Fe3Pt4Si (iron platinum silicide) in I4/mmm
functional: HSE06
mean atomic volume: 14.2 Å3/atom

silicon carbide in P-4m2, +0.5% biaxial strain in the (001) plane
functional: N12
density of states within about 0.2 eV of the Fermi energy: 0.209 states/eV per atom
strain energy per atom: 0.512 meV per atom
mean biaxial stress (tension positive): 1.676 GPa

Ta3Fe5 in Cmmm
functional: PBEsol
E_form: -0.14 eV atom⁻¹

V5CrFe4 in P4/mmm
functional: r2SCAN
remark: doubtful; without LO-TO splitting
ω_max(Γ): 300 cm⁻¹

Pb6SiGeO2 in P4/mmm
functional: BEEF-vdW
remark: without LO-TO splitting
ω_max(Γ): 330 cm⁻¹

intermetallic Co5Al in P-62m, at 2 GPa
functional: r2SCAN
density of states within about 0.2 eV of the Fermi energy: 0.661 states/eV per atom
electron spin polarization in an energy window around EF: -57.02 %
maximum spin magnetic moment on a single atom: 1.778 μ_B

CuSiAsS in R3m
functional: PBEsol
minimum optical phonon frequency ω_min at the Γ point (imaginary modes negative): 71.17 cm⁻¹
strong optical absorption onset E_onset at 10 μm⁻¹: 1.626 eV
optical reflectance for 589 nm light: 36.00 %
refractive index at 589 nm: 3.878
imaginary part of the refractive index at 589 nm: 0.667
refractive index at 193 nm: 1.788

intermetallic CoPtPd2 in Pmm2
functional: EAM (force field)
minimum optical phonon frequency ω_min at the Γ point (imaginary modes negative): 85.22 cm⁻¹

RhCo2Ir9 in P4/mmm
functional: v2-sregTM
density of states within about 0.4 eV of the Fermi energy: 1.264 states/eV per atom

AuNiF6 in R-3
functional: r2SCAN+rVV10
density of states within about 0.4 eV of the Fermi energy: 0.340 states/eV per atom
electron spin polarization in an energy window around EF: -97.64 %
maximum spin magnetic moment on a single atom: 1.751 μ_B

ZrNbC2 (zirconium niobium carbide) in P-3m1
functional: PET-OMat-S (machine-learned potential)
G_VRH: 164.5 GPa
Young's modulus (Voigt–Reuss–Hill average): 403.9 GPa
elastic stiffness c11: 458.1 GPa
elastic stiffness c12: 133.4 GPa
elastic stiffness c13: 150.4 GPa
elastic stiffness c33: 438.7 GPa
experiment: Zr0.5Nb0.5C (alloy, Fm-3m): Young's modulus 451 GPa (before irradiation)

Pd2Ni2In2BiSb in Pm
functional: PET-OMat-S (machine-learned potential)
bulk modulus B: 92 GPa